Simulation summary

compound & space group & system & theory & remark & result \\
\hline
ordered PbS$_{0.125}$Se$_{0.75}$Te$_{0.125}$ & Cmmm & Sb-on-Se substitution (site 2 of 2), 1 out of 12 & rev-vdW-DF2 & doubtful: it includes the strain energy of another functional's geometry & substitution energy E$_{sub}$ 1.87 eV \\
Hf5NbIn2 & I4/mmm & (100) surface, 4.3 Å film & DFT (PBEsol) & - & work function 4.11 eV \\
chalcopyrite ZnSnP$_2$ & - & Zr-on-Sn substitution, 1 out of 8 & DFT (r2SCAN) & - & substitution energy E$_{sub}$ -1.06 eV \\
CsRbMgSn & Amm2 & neutral Mg-on-Sn antisite defect (site 1 of 2), calculated in a cell of 32 atoms & hybrid DFT (HSE06) & doubtful & theoretical largest energy gap near the Fermi level 0.217 eV; theoretical energy gap between occupied and unoccupied states 0.217 eV \\
Sr$_2$MgS$_3$ & P$\bar{3}$m1 & - & TASK & - & theoretical bandgap 3.87 eV \\
Sr$_2$Zn$_3$InAl$_4$ & P$\bar{4}$m2 & neutral Sr-on-Al antisite defect (site 1 of 3), calculated in a cell of 30 atoms & WC & - & electronic DOS in a window of about ±0.4 eV centered on the Fermi energy 0.368 states/eV per atom \\
CaRuGa2 & Pnma & (001) surface, 8.8 Å film & DFT (r2SCAN) & - & surface formation energy 1.32 J/m2 \\
At$_2$Br & C2 & 2D sheet, 3-layer & TASK & - & theoretical minimum direct band gap 1.335 eV \\
ordered Hf$_{0.5}$Zr$_{0.5}$N & P$\bar{6}$m2 & - & MACE-MPA-0 (machine-learned potential) & - & minimum optical phonon frequency ω$_{min}$ at the Γ point (imaginary modes negative) 149.3 1/cm \\
PdIn$_2$ & I4/mcm & neutral native Pd interstitial, calculated in a cell of 24 atoms & optB88-vdW & - & electronic DOS in a window of about ±0.4 eV centered on the Fermi energy 0.409 states/eV per atom \\
SnGe$_2$Te$_3$ & P2$_1$/m & - & DFT (PBEsol) & - & mean bond length at the Te site for 3-fold coordination 2.824 angstrom \\
BaScZn$_2$(110) slab & P4/mmm & 10.0 Å slab & optB88-vdW & doubtful: it includes the strain energy of another functional's geometry & surface formation energy 0.93 J/m2 \\